With DFT-r2SCAN, we obtain for Cr2 Cu1 V1 in #67 a crystallographic density Dx of 7.16 g/cc, an energy above the convex hull of competing phases of 18 meV atom⁻¹, a cohesion energy of 3.87 eV per atom and a total DOS at the Fermi energy of 0.52 per eV per atom.

With r2SCAN+U, we obtain for Au1 Hf1 O5 Ti1 in #2 a crystallographic density Dx of 8.15 g/cc and an energy above the convex hull of competing phases of 58 meV atom⁻¹.

Calculations on B4 Mn1 Ta2 in #71 with DFT-r2SCAN yield a G of 178 GPa and a Young modulus of 433 GPa.

With r2SCAN+U, we obtain for a (10-14) slab of B1 Mo1 O3 in #167 an E_surf of 1.2 J/m2.

Measurements on Ga2GeO5 (Pnnm) find a density of 4.98 g/cm³. Calculations on Ga2GeO5 in Pnnm with r2SCAN+U yield a crystallographic density Dx of 4.96 g/cc.

With r2SCAN+rVV10, we obtain for Ag4 Ni1 Te4 in #2 a V/N of 23 Å³ per atom.

Calculations on Ca1 Mg1 Mn1 N2 in #156 with DFT-HSE06 yield a theoretical lowest direct bandgap of 2.47 eV.

Calculations on Cu1 Fe2 Ge1 in #123 with DFT-r2SCAN yield a V/N of 12 Å³ per atom.

Calculations on Ca2 In2 N4 Sr1 in #142 (non-spin-polarized) with DFT-r2SCAN yield a crystallographic density Dx of 5.09 g/cc and a cohesion energy of 3.95 eV per atom.

With DFT-r2SCAN, we obtain for Ga2 Mn3 Th1 in #191 a V/N of 18 Å³ per atom.

With r2SCAN+rVV10, we obtain for Li1 O6 V1 W1 in #2 a crystallographic density Dx of 5.45 g/cc, an energy above the convex hull of competing phases of 13 meV atom⁻¹ and a cohesion energy of 5.98 eV per atom.

With DFT-r2SCAN, we obtain for Mg1 N1 Sc1 in #156 a crystallographic density Dx of 2.74 g/cc, an energy above the convex hull of competing phases of 331 meV atom⁻¹, a cohesion energy of 4.63 eV per atom and a total DOS at the Fermi energy of 0.20 per eV per atom.

Calculations on Mg3 P1 Sb1 in #148 with r2SCAN+rVV10 yield a crystallographic density Dx of 3.13 g/cc, an energy above the convex hull of competing phases of 71 meV atom⁻¹ and a cohesion energy of 2.94 eV per atom.

With DFT-r2SCAN, we obtain for RuRe2O6 in Pbcn a crystallographic density Dx of 10.21 g/cc, an energy above the convex hull of competing phases of 70 meV atom⁻¹, a cohesion energy of 5.77 eV per atom and a total DOS at the Fermi energy of 0.10 per eV per atom.

Calculations on Al1 C1 O1 Sc1 in #166 with DFT-r2SCAN yield a G of 130 GPa and a Young modulus of 316 GPa.

Calculations on Ge1 Se4 Si1 in #7 with r2SCAN+rVV10 yield an E_form of -0.4 eV per atom.